clean Au(111) single-crystal surface, ordered monolayer of the carboxylic acid C12H24O2 (R-COOH → RCOO* + ½ H2, R = undecyl); rev-vdW-DF2 (remark: not checked against measurements; without the herringbone reconstruction; a small difference, which magnifies errors); incremental reaction energy per added molecule (3.92 → 4.58 nm⁻², negative if exothermic): -0.8 eV; incremental reaction energy per added molecule (4.58 → 5.49 nm⁻², negative if exothermic): -0.9 eV
wurtzite aluminum nitride in P6₃mc, B(Al)-C(N) complex, charge 0, spin 1/2, about C1 symmetry, nucleus: N with 1 B at 1.66 Å and 3 Al at 1.91 to 1.92 Å, 2.66 Å from the atom with the most spin; DD-PBE0 on HSE06 geometries; isotropic hyperfine parameter A_iso of ¹⁴N: 7.71 MHz; axial part b of the ¹⁴N hyperfine interaction (A∥ = a_iso + 2b): 2.09 MHz; e²Qq/h (¹⁴N): 1.51 MHz; Voronoi atomic spin population ρ: 0.037 electrons
Zn2SnO4 (P4122) with Ti on 12.5% of the Sn sites (1.5×10²¹ cm⁻³), periodic array of neutral dopants, at the undoped r2SCAN lattice, no spin-orbit coupling; TASK on r2SCAN geometries (remark: not checked against measurements); ΔE_VBM (doped minus undoped, host cores aligned): -0.007 eV; unfolded weight at the valence band edge Ev: 98 %; fraction of the valence band edge state on titanium: 0.1 %; CBM energy of the doped crystal relative to the pristine CBM, after alignment at the host cores: 0.165 eV; fraction of spectral weight preserved at the conduction band edge: 95 %; Ti share of the CB edge: 0.8 %
wurtzite AlN co-doped with Mg (16.7% of cation sites) and Hf (16.7% of cation sites), (0001) thin film, +1% epitaxial strain, one Al₃₂Mg₈Hf₈N₄₈ SQS supercell, lowest unconstrained path found for ferroelectric switching of 48 f.u.; DFT-LDA (remark: not checked against measurements); polarisation switching barrier: 58.0 meV per formula unit
amorphous indium gallium oxide with an atomic In:Ga ratio of 1:5, Ga atom (neighbours O at 1.82, 1.86, 1.87 and 1.94 Å; nearest metal Ga at 2.99 Å; 4.05 Å from the defect) at an O vacancy holding one H (charge 0; as H on metal; the missing O was bonded to 3 Ga; nearest metals Ga at 2.1 Å, Ga at 2.3 Å, Ga at 2.5 Å, Ga at 3.2 Å and In at 3.4 Å); LAK on r2SCAN geometries (remark: a learned potential made the glass; this form is never the stable one in HSE06); s-projected atomic spin population (PAW sphere): 0.011 electrons; p-orbital spin population in the atom's PAW sphere: 0.016 electrons; d-orbital spin population in the atom's PAW sphere: 0.011 electrons
α-cristobalite SiO2(101) with 4.9 single silanols per nm², O atom (in C9H22O4V; bonded to C and V; one of 3 alike) of the adsorbed product of the step O-H* + VO(OiPr)3 → O-V(OH)(OiPr)3*, coverage 0.61 per nm²; r2SCAN ΔSCF on r2SCAN+rVV10 geometries (remark: its lab check passed, but had no case like this; the product may have lower forms); BE(O 1s) relative to E_vac of the surface prior to adsorption (single-line experimental calibration): 537.20 eV; EB(O 1s) − EB(substrate O 1s): -0.77 eV; ΔBE_initial(O 1s) vs. substrate peak: 0.66 eV; ΔBE_final(O 1s) vs. substrate peak: -1.43 eV
the reaction Cu(cyclo[CCHCHCHCH])* → Cu* + cyclo[CCHCHCHCH]* on Al/Cu-terminated η2-CuAl(001) (axes b < c < a); optB88-vdW//rev-vdW-DF2 (remark: the same calculation in rev-vdW-DF2 missed its lab check); forward activation barrier from the adsorbed reactant: 0.37 eV
gas-phase reaction SiF₄ + PH₃ → PH₂SiF₃ + HF; r2SCAN-D4//ωB97X-D3(BJ) (remark: the same calculation in ωB97M-V missed its lab check on activation energies); ΔH‡ (298 K, singlet path, vs. separated reactants): 215.0 kJ mol⁻¹